Calculated properties

* BST50 (space group P4/mmm), -1.6% uniaxial strain along [110]: CHGNet 0.3.0 (machine-learned potential) V/N 13 Å3/atom